First-principles data

compound & method & remark & shortest adsorbate-surface Rh-Rh bond length [Å] & d$_{min}$(C–Rh), adsorbate C to surface Rh [Å] & maximum C–C bond distance in the adsorbate [Å] & longest rhodium-carbon bond length in the adsorbate [Å] \\
\hline
Rh(cyclo[CH2CH2CHCHCH2CHCHCH])(EtCp) adsorbed on Rh(211) & rev-vdW-DF2 & some starts fell apart, so it may be short-lived & 2.63 & 2.05 & 1.54 & 2.23 \\